Simulation summary

Crystal  Symmetry  Case  Functional  Remark  Result
CuNiO2  #98  -  DFT-r2SCAN  -  density of states within about 0.4 eV of the Fermi level 0.510 states/eV per atom; energy of mixing from CuO and NiO in the P42/mmc structure 6.906 meV/atom
TiMoC  #160  sulfur on the carbon site (site 2 of 2), 1 of 8 replaced  MS-B86bl  -  substitution energy 0.9 eV
ordered Mg2.5Cd0.5Y4Ag  #139  -  SG4  -  density of states within about 0.4 eV of the Fermi level 0.991 states/eV per atom
Ta2MoAlN2  #129  neutral molybdenum on the tantalum site (site 1 of 2), supercell size: 48 atoms  DFT-r2SCAN  -  mean outward shift of the defect site's first shell of neighbours 0.005 Å; largest shift of a host atom 0.058 Å
ZrInSn  #63  (001) facet, 6.2 Å thick layer  r2SCAN+SOC  -  density of states within about 0.2 eV of the Fermi level 0.680 states/eV per atom
V2CrGaO6  #146  manganese on the vanadium site (site 1 of 2), 1 of 8 replaced  DFT-r2SCAN  -  computed widest gap near the Fermi level 0.682 eV; computed gap between filled and empty levels 0.000 eV
TaW2Mo2Si10  #139  -  SevenNet-0 (machine-learned potential)  -  shear modulus (Hill average) 64.72 GPa; Young's modulus (Hill average) 175.5 GPa; elastic constant C11 267.8 GPa; elastic constant C12 157.5 GPa; elastic constant C13 145.3 GPa; elastic constant C33 420.4 GPa
Ti3CoPd2  #123  -  SOGGA  -  net moment 0.1 μB/atom
Ag3NO3Se  #161  beryllium on the nitrogen site, 1 of 4 replaced  r2SCAN+rVV10  -  substitution energy 0.6 eV
zinc-blende GaN  F-43m  V substituting for Ga, 1 in 16  DFT-r2SCAN  -  substitution energy 0.0 eV
Na2TcI6  #148  bromine on the iodine site, 1 of 24 replaced  PET-OMAD-S (machine-learned potential)  doubtful: it includes the strain energy of another functional's geometry  substitution energy -0.4 eV
ordered Ta0.8Nb0.2Mo  #123  (110) facet, 6.8 Å thick layer  DFT-HSE06  doubtful: it includes the strain energy of another functional's geometry  surface energy 3.1 J/m2
Zr2Zn3  #127  (100) facet, 9.7 Å thick layer  DFT-PBEsol  -  surface energy 1.9 J/m2
Tl2O  #166  -  r2SCAN+rVV10  -  computed widest gap near the Fermi level 0.788 eV; computed gap between filled and empty levels 0.788 eV
TaMo10  C2/m  (110) surface, 4.1 Å film  DFT-PBEsol  -  work function 4.2 eV
Y2VIr3  R-3m  -  optPBE-vdW  -  energy of formation -0.9 eV/atom
NbW4AlN6  #156  -  DFT-HSE06  -  bulk modulus 284 GPa
AcFBrI  -  neutral iodine on the bromine site in a sheet, relative to the pure elements, supercell of 36 atoms  DFT-PBEsol  -  defect formation energy 0.5 eV
Re8CrFeSi6  I-42m  -  revTPSS  doubtful: it includes the strain energy of another functional's geometry  energy of formation -0.2 eV/atom
InSbO3  #148  freestanding sheet, N = 3 layers  PBEsol+D3  -  electron affinity 2.3 eV
Mn5FeCo6  Cmmm  -  DFT-PBEsol  -  density of states within about 0.4 eV of the Fermi level 0.846 states/eV per atom; spin polarisation near the Fermi level 62.95 %; shear modulus (Hill average) 115.0 GPa; Young's modulus (Hill average) 294.8 GPa; largest spin moment on one atom 2.774 μB; Poisson's ratio (Hill average) 0.281
Ni5InTe  #123  selenium on the tellurium site, 1 of 4 replaced  DFT-PBEsol  -  density of states within about 0.4 eV of the Fermi level 0.612 states/eV per atom
CaPdAu  #12  neutral vacant palladium site, supercell size: 36 atoms  HISS  -  density of states within about 0.4 eV of the Fermi level 0.278 states/eV per atom
ZrIrGa2  #63  -  SevenNet-l3i5 (machine-learned potential)  -  shear modulus (Hill average) 14.35 GPa; Young's modulus (Hill average) 41.68 GPa; Poisson's ratio (Hill average) 0.452; longitudinal speed of sound in a polycrystal 3.983 km/s; transverse speed of sound in a polycrystal 1.181 km/s; elastic Debye temperature 155.7 K